DFT results

LAK on r²SCAN geometries run on low-density a-InGaZnO4 model with ρ = 4.75 g·cm⁻³, Zn atom (bonded to 4 O at 1.98 to 2.10 Å), melt-quench model no. 7, without defects (remark: such values missed their lab check; a learned potential made the glass) finished: quadrupole coupling C_Q of ⁶⁷Zn = 13.7 MHz
HSE06 on r²SCAN geometries run on a-In–Ga–Zn–O with cation ratio In:Ga:Zn = 1:1:2, Zn atom (neighbours O at 1.93, 1.94, 1.97 and 2.07 Å; nearest metal Zn at 2.87 Å; 2.25 Å from the defect) at interstitial H (charge +1; as a hydroxyl; nearest metals Zn at 2.2 Å, Zn at 2.5 Å, Zn at 2.5 Å, In at 2.7 Å and Zn at 3.1 Å) (remark: such values missed their lab check; a learned potential made the glass) finished: quadrupole coupling C_Q of ⁶⁷Zn = 15.1 MHz, field-gradient asymmetry η = 0.67
HSE06 on r²SCAN geometries run on a-In–Ga–Zn–O with cation ratio In:Ga:Zn = 1:3:2, Zn atom (bonded to 5 O; 3.18 Å from the defect) at interstitial H (charge -1; as H on metal; nearest metals In at 1.8 Å, Zn at 2.0 Å, In at 2.8 Å, Ga at 2.9 Å and Zn at 3.2 Å) (remark: such values missed their lab check; a learned potential made the glass; usually not the lowest form at this charge) finished: quadrupole coupling C_Q of ⁶⁷Zn = -22.9 MHz